Simulation summary

C1 (CaF2-type) CoSi$_{2}$ with Sn substituted on Co sites at the Σ11 (113)[1$\bar{1}$0] symmetric tilt grain boundary, one solute atom per 0.94 nm²; RPBE (remark: not checked against measurements); segregation energy from a substitutional site in bulk CoSi2 (negative if bound) (most stable site): -0.95 eV